With PET-OMat-S (machine-learned potential), we obtain for In5P3As2 [I-4m2] a compression modulus of 53 GPa.
With BEEF-vdW, we obtain for TiTa2W3 [P2/m] an E_f of -0.03 eV per atom.